Calculated properties

1. Al2Pt3Sc (space group P6_3/mmc), neutral antisite Pt on the Sc sublattice (Pt_{Sc}), supercell of 48 atoms: DFT-LDA mean density of states in a window of roughly ±0.4 eV centred on EF 0.325 states/eV per atom
2. Nb5Te4 (space group I4/m), Ga-for-Nb substitution (Ga_{Nb}) (12-fold site), site fraction 1/25: r²SCAN+D3(BJ)-ATM mean density of states in a window of roughly ±0.4 eV centred on EF 0.434 states/eV per atom
3. LiVSi2O6 (space group C2/c), (110) surface, 12.5 Å film: MVS maximum site-projected spin moment 1.827 μ_B
4. (11-20) MoPd3 surface (space group R-3m), 6.9 Å thick layer: vdW-DF-cx mean density of states in a window of roughly ±0.2 eV centred on EF 1.136 states/eV per atom
5. Au4Ba2MgSi3 (space group P-4m2), As-for-Si substitution (As_{Si}) (4-fold site), site fraction 1/12: HSE06 hybrid DFT (remark: doubtful: it includes the strain energy of another functional's geometry) energy of substitution -0.69 eV
6. Cl4HNa5 (space group I4/mmm), neutral Na-site vacancy (V_{Na}) (next to 2 Cl and 4 H), 30 atoms per supercell, pure elements as reference: SevenNet-0 (machine-learned potential) E_f 2.21 eV
7. AuBa2BrO2 (space group R-3m), neutral antisite Au on the Br sublattice (Au_{Br}), supercell of 24 atoms: ωB97X calculated width of the largest electronic gap close to EF 7.824 eV, calculated HOMO-LUMO gap 7.824 eV
8. Au2CoSc3 (space group P4/mmm): DFT (PBEsol) mean density of states in a window of roughly ±0.4 eV centred on EF 0.759 states/eV per atom, spin polarization near EF 2.34 %, G_VRH 41.28 GPa, E_VRH 110.9 GPa, elastic stiffness coefficient c11 161.9 GPa, elastic stiffness coefficient c12 85.94 GPa
9. Hf4FePt (space group P4/mcc): PET-OMat-S (machine-learned potential) volume per atom 19.1 Å³ per atom
10. (001) Al2Ir surface (space group Cmcm), 17.8 Å thick layer: MACE-MPA-0 (machine-learned potential) surface energy γ 1.41 J/m2
11. Al2CaRh2 (space group P4/mbm): BEEF-vdW formation energy -0.79 eV atom⁻¹
12. Al2PSb (space group Pmn2_1): PET-OMAD-S (machine-learned potential) incompressibility 64 GPa